## CoSi₂(111) (bare, Si-Co-Si termination), surface Co atom (bonded to 7 Si, and to Ga of the adsorbate; 0.6 Å below the adsorbate-free surface's top heavy atom) beside reacted GaCl3 (split into Cl2Ga (on Co and Si) and Cl (on Co and Si)), coverage 0.91 × 10¹⁴ cm⁻²
RPBE ΔSCF on r2SCAN+rVV10 geometries results
remark: its lab check passed, but had no case like this; its calibration, in a metal, may not carry over; other products may be lower
core-level Co 2p3/2 binding energy (from the Fermi level, calibrated to one measured line): 778.55 eV

## cubic hafnium carbide (Fm3̄m, #225), Sb diffusion via vacancies, replacing carbon, with a carbon-site vacancy as its partner
DFT-r2SCAN results
remark: not checked against measurements; activation energies built on it missed their lab check
migration barrier (in all three dimensions): 4.03 eV
top of the highest hop in which the guest moves (above the lowest guest-vacancy pair): 3.50 eV

## c-boron nitride, complex formed by O at the N position and S at the N position, most favourable atomic arrangement for each defect charge
DFT-HSE06 results
remark: not checked against measurements
relaxation volume (charge 0): 12.9 Å³
slope of the formation energy with tensile biaxial strain in the (001) plane (charge 0, minimum over orientations): -607 meV/%
slope of the formation energy with tensile biaxial strain in the (001) plane (charge 0, maximum over orientations): -302 meV/%
slope of the formation energy with tensile strain under uniaxial stress along [110] (charge 0, minimum over orientations): -451 meV/%
slope of the formation energy with tensile strain under uniaxial stress along [110] (charge 0, maximum over orientations): -139 meV/%

## one Zr atom filling a single Co vacancy 0.1 Å beneath the Co/Si-terminated (100) facet of CoSi
RPBE on rescaled rev-vdW-DF2 geometries results
remark: the same calculation in rev-vdW-DF2 missed its lab check on pure metals; the clean slab may be magnetic
substitution energy (Zr taken from solid Zr, Co returned to ferromagnetic solid Co): 0.25 eV

## clean anatase-TiO₂(101) slab, surface Ti atom (bonded to 5 O, and to Cl of the adsorbate; 0.6 Å below the adsorbate-free surface's top heavy atom) beside reacted SiCl4 (split into Cl3Si (on O and Ti) and Cl (on Ti)), coverage 0.86 × 10¹⁴ cm⁻²
HSE06 ΔSCF on r2SCAN+rVV10 geometries results
remark: its lab check passed, but had no case like this; other products may be lower; less sure for a transition metal in a compound
core-level Ti 2p3/2 binding-energy shift (relative to the substrate's own line): 0.14 eV

## dissociation of adsorbed AlI₃ into AlI₂* and I* on the Al/Ir-terminated (110) surface of IrAl at an I precoverage of 4.9 nm⁻², simulation cell of 1.02 nm² in the surface plane
harmonic transition-state theory on optB88-vdW//rev-vdW-DF2 results
remark: the same calculation in rev-vdW-DF2 missed its lab check on clean surfaces' barriers; any barrier to entering the layer is left out; may be too fast, as any rise to the separated fragments isn't counted
log10 of the reaction probability per collision from the gas (300 °C, if the layer doesn't block it): -1.1

## diamond cubic Si (Fd-3m), Be on Si's site, charge -1, spin 1/2, about Cs symmetry, nucleus: Si with 4 Si at 2.36 to 2.37 Å, 3.91 Å from the atom with the most spin, mean of 2 alike
PBEsol on HSE06 geometries results
remark: probably depends on the cell's size; the isotropic part lacks core polarization
isotropic ²⁹Si hyperfine coupling a: -5.69 MHz
axial ²⁹Si hyperfine coupling b (A∥ = a + 2b): -3.15 MHz

## gas-phase ion-pair formation e⁻ + Ga(NMe2)3 → Ga(NMe2)2⁻ + NMe2⁺ (rearranged) + e⁻
B2GP-PLYP-D3(BJ)//ωB97X-D3(BJ) results
remark: not checked against measurements
thermochemical threshold energy at 0 K: 7.37 eV

## a shorted capacitor of wurtzite ZnO (0001) between Ti-ended TiC(111) electrodes, 8 cation planes thick, rock-salt TiC strained to fit the film, single domain
r2SCAN+rVV10 results
remark: not checked against measurements; the electrode is strained by up to 5.7%; an interface reacted; a band edge is near the Fermi level in r2SCAN+rVV10, so carriers may spill into the film
out-of-plane polarization in the film's middle as a share of the bulk's: 106 %

## tetragonal rutile tin dioxide, Co at the Sn position, charge +1, spin 1, about C2v symmetry, nucleus: O with 1 Co at 1.91 Å and 2 Sn at 2.09 to 2.11 Å, 1.91 Å from the atom with the most spin, mean of 4 alike
DD-PBE0 on HSE06 geometries results
remark: the ground state is unsure
isotropic ¹⁷O hyperfine coupling a: -3.75 MHz
axial ¹⁷O hyperfine coupling b (A∥ = a + 2b): -7.18 MHz
quadrupole coupling eQVzz/h of ¹⁷O: 7.09 MHz
net spin on the atom (in its Voronoi cell): 0.027 electrons

## amorphous gallium-zinc oxide (5:1 Ga:Zn), Ga atom (bonded to 4 O; 3.05 Å from the defect) at interstitial H (charge -1; as a hydroxyl; nearest metals Zn at 2.5 Å, Ga at 2.5 Å, Zn at 2.6 Å, Ga at 2.8 Å and Ga at 3.0 Å)
HSE06 on r2SCAN geometries results
remark: such values missed their lab check; a learned potential made the glass; metals trap two of the electrons
quadrupole coupling C_Q of ⁷¹Ga: -19.7 MHz

## amorphous In-Ga oxide (In:Ga = 1:1), In atom (with a share of the trapped electrons; neighbours O at 2.09, 2.11 and 2.14 Å; nearest metal In at 2.76 Å; 1.99 Å from the defect) at an O vacancy with one H 3.4 Å away (charge -1; as H on metal; the missing O was bonded to 3 In and 1 Ga; the metals nearest to the vacant site are In at 1.5 Å, In at 2.0 Å, Ga at 2.2 Å, In at 3.3 Å and Ga at 3.6 Å)
DFT-r2SCAN results
remark: a learned potential made the glass; metals trap two of the electrons, and in HSE06 such forms are almost never as stable as charge +1
gain of s electrons in the atom's sphere (relative to the same atom without the defect): 0.11

## reaction SiH* → H* + Si* on Si-terminated Mo3Si(110) precovered with 4.4 Cl per nm², simulation cell of 1.35 nm² in the surface plane
rev-vdW-DF2 results
remark: this method missed its lab check on clean surfaces' barriers; the clean surface's value is doubtful
energy of the transition state less that on the clean surface, both relative to the gas: -0.02 eV

## rhombohedral lanthanum aluminate (R3̄c, #167), N at the O position, net spin moment: 0 μB for charge +3, 1 μB for charge +2, metastable defect configuration for charge +2
DD-r2SCAN results
remark: it has rearranged away from the named sites; one charge is never the lowest (negative U); from an extrapolated curve; such values missed their lab check
relaxation energy (charge +2, from the geometry of charge +3): 1.31 eV
Huang Rhys factor (charge +2, from the geometry of charge +3): 37

## gaseous CoO(CH2CHCH2)(CO)2
PBE0-D3(BJ)//ωB97X-D3(BJ) results
remark: the singlet is spin-contaminated, so the true gap may be twice this; a species has a lower, rearranged form
energy of the singlet relative to the triplet: 28.6 kJ/mol

## Ni(dmap)2 adsorbed on Al/Ni-terminated NiAl(110) precovered with 4.9 C2H5 per nm², 1.64 nm² cell, dmap: 1-dimethylamino-2-propoxide
rev-vdW-DF2 results
remark: this method missed its lab check on clean surfaces; it binds differently on the clean surface
change in adsorption energy from the clean surface (positive if weaker): 1.23 eV

## beta-gallium oxide (C2/m, #12), complex formed by N at the O position and S at the O position, charge +3, at a 3-fold site of O, C1 symmetry, atom: the defect's N, with 1 S and 3 Ga as neighbours
DFT-r2SCAN results
single-atom (Einstein) wavenumber (stiffest axis, with all other atoms held): 774 cm-1
single-atom (Einstein) wavenumber (middle axis, with all other atoms held): 604 cm-1
single-atom (Einstein) wavenumber (softest axis, with all other atoms held): 451 cm-1

## zinc-blende GaP (F-43m), Zn on Ga's site next to a vacancy of P, charge +1, spin 1/2, about C3v symmetry, nucleus: Ga with 4 P at 2.36 to 2.39 Å, 3.7 Å from the atom with the most spin, mean of 3 alike
DD-PBE0 on HSE06 geometries results
remark: this charge is never the stable one
net spin on the atom (in its Voronoi cell): 0.008 electrons

## aqueous HF + H₃O⁺ etch step on an oxidized Nb nitride surface (cluster NbO(OH)₂-NHNbO(OH)₂, Nb-N bond broken), via initial addition of the incoming ligand to the metal, 1 M etchant as a preformed complex, 3 added explicit waters
ωB97M-V/SMD//B3LYP-D4 results
remark: this method missed its lab check; the metal has fewer neighbors than in many solids, so may react far more easily than its film; the metal may hold too few waters; ωB97M-V's barriers on metals are below measured ones; forms with a further bridge, which can be much lower, were left out
Gibbs energy barrier at 25 °C (largest rise from the reactants or any minimum reached first): 29.1 kJ/mol
log10 of the Eyring rate per bond in s⁻¹ (25 °C, 1 mol/L of preassociated etchant): 7.7

## hydroxylated α-Al₂O₃(0001) with 15.3 bridging OH/nm², reaction Cr(CO)6 → Cr(CO)5* + CO (neutral ligand's displacement), 1.37 nm² slab cell
rev-vdW-DF2//r2SCAN+rVV10 results
remark: not checked against measurements; the saddle may be that of another motion
activation barrier (from the adsorbed state): 1.66 eV
transition-state energy (relative to the separated reactants): 1.30 eV
reverse barrier (from the adsorbed products): 0.81 eV
overall barrier (largest rise from any state to a later one, desorption included): 1.66 eV

## tetragonal MoSi₂(110) (Mo/Si-terminated) with F in a subsurface interstitial site, F areal density 1.9 nm⁻², energetically preferred site between 2.15 and 4.3 Å deep
rev-vdW-DF2 results
remark: metastable, as a structure with a displaced host atom lies over 1 eV lower
vibrational frequency of F in the fixed host (lowest of three modes): 312 cm⁻¹
vibrational frequency of F in the fixed host (middle of three modes): 391 cm⁻¹
vibrational frequency of F in the fixed host (highest of three modes): 420 cm⁻¹

## zircon-type hafnium silicate, complex formed by Al at the Si position and Ti at the Hf position, charge +1, spin 1, about C1 symmetry, nucleus: O with 1 Si at 1.62 Å and 2 Hf at 2.11 to 2.35 Å, 2.71 Å from the atom with the most spin
DD-PBE0 on HSE06 geometries results
isotropic ¹⁷O hyperfine coupling a: -3.61 MHz
axial ¹⁷O hyperfine coupling b (A∥ = a + 2b): -3.95 MHz
quadrupole coupling eQVzz/h of ¹⁷O: 3.12 MHz
net spin on the atom (in its Voronoi cell): 0.041 electrons

## gallium arsenide, complex formed by Ga on the As site and S at the As position, charge 0, spin 1/2, about C1 symmetry, nucleus: Ga with 1 Ga at 2.38 Å, 2 As at 2.47 to 2.49 Å and 1 S at 2.52 Å, 2.38 Å from the atom with the most spin
DFT-HSE06 results
remark: sensitive to the k-mesh; the isotropic part lacks core polarization
isotropic ⁶⁹Ga hyperfine coupling a: -53.5 MHz
axial ⁶⁹Ga hyperfine coupling b (A∥ = a + 2b): 5.66 MHz

## monoclinic hafnium oxide (P2₁/c, #14), Os at the Hf position, charge -3, spin 1/2, about C1 symmetry, nucleus: O with 1 Os at 2.01 Å and 3 Hf at 2.07 to 2.22 Å, 2.01 Å from the atom with the most spin
PBEsol on HSE06 geometries results
remark: this charge is never the stable one
isotropic ¹⁷O hyperfine coupling a: 1.36 MHz
axial ¹⁷O hyperfine coupling b (A∥ = a + 2b): -8.16 MHz
net spin on the atom (in its Voronoi cell): 0.068 electrons

## amorphous Hf2Si2O5N2, reaction Hf-O + NH3 → Hf-NH2 + H-O of one molecule with one Hf-O bond, at one 1.96 Å bond picked for a low product, with the attacked Hf bonded to 6 O, and the leaving O to 2 Hf at an angle of 147° to the bond
PBE0-D3(BJ) on r2SCAN+rVV10 geometries results
remark: not checked against measurements; a learned potential made the glass; other bonds change too; the search is unsure in glasses with a metal
energy of the molecule beside the bond before it reacts (relative to the free gas and the empty glass): -1.45 eV

## SiH₃SiHSiH₃ adsorbed on a silicon-terminated TaSi₂(101̄2) slab precovered with 7.9 bromine atoms per nm², simulation cell of 1.53 nm² in the surface plane
rev-vdW-DF2 results
remark: the surface itself rearranges; an adsorbed state may be short-lived; the layer has a lower arrangement that the search missed; may include a further rebuilding of the surface
shortest bond from adsorbate Si to surface Si: 2.44 Å
longest Si-H bond length within the adsorbate: 1.50 Å
Si-Si bond length within the adsorbate: 2.35 Å

## In-Ga-Zn oxide (amorphous, 5:1:3 metal atomic ratio), Zn atom (bonded to 5 O; to 4 O without the defect; 3.79 Å from the defect) at an O vacancy holding one H (charge -1; as H on metal; the missing O was bonded to 2 In and 2 Zn; nearest metals In at 1.7 Å, In at 2.0 Å, Zn at 2.3 Å, Zn at 2.9 Å and Ga at 3.6 Å)
DFT-r2SCAN results
remark: not checked against measurements; a learned potential made the glass; it may ionize in a larger cell; metals trap two of the electrons, and in HSE06 such forms are almost never as stable as charge +1; without the cell's charged background, about 0.2 eV higher per unit of positive charge; with the core hole its sign may differ
initial-state Zn 1s binding-energy shift (relative to its element's mean in the defect-free film): -0.15 eV
initial-state Zn 1s binding-energy shift (relative to the same atom without the defect): -0.18 eV

## interstitial H near the nitrided SiO₂/4H-SiC(112̄0) interface, depth of 2.3 Å in amorphous SiO₂ from interface 1, 1 N neighbor(s) in charge state +1, 1 Si neighbor(s) in charge state -1
DFT-r2SCAN results
remark: one site in one model; a metastable level in HSE06; its depth differs with its charge; the same calculation in HSE06 missed its lab check
transition level above valence band of 4H-SiC (0/-1): 1.10 eV

## tetragonal ordered AlSb₀.₅As₀.₅ (P4̄m2, #115), B at the As position, chemically ordered alloy
DFT-HSE06 results
remark: a further charge may be stable
highest stable charge: 0.00 e
lowest stable charge: -2 e

## cubic cobalt aluminide (Pm3̄m, #221), tensile axis ∥ [211], all other σij = 0
DFT-PBEsol results
remark: not checked against measurements
engineering tensile strain at the peak stress: 22.5 %

## gas-phase dissociation SbH(iPr)2 → SbH(iPr) + iPr
CCSD(T)//ωB97X-D3(BJ) results
remark: not checked against measurements
bond dissociation energy at 0 K: 2.21 eV

## amorphous indium-gallium oxide (1:2 In:Ga), In atom (bonded to 5 O; 2.94 Å from the defect) at an O vacancy (charge +2; the missing O was bonded to 2 In and 1 Ga; nearest metals In at 2.1 Å, Ga at 2.2 Å, In at 2.5 Å, In at 2.9 Å and In at 3.1 Å)
DFT-r2SCAN results
remark: not checked against measurements; a learned potential made the glass; includes a lasting rearrangement of the glass; without the cell's charged background, about 0.2 eV higher per unit of positive charge; with the core hole its sign may differ
initial-state In 1s binding-energy shift (relative to its element's mean in the defect-free film): -0.16 eV
initial-state In 1s binding-energy shift (relative to the same atom without the defect): -0.03 eV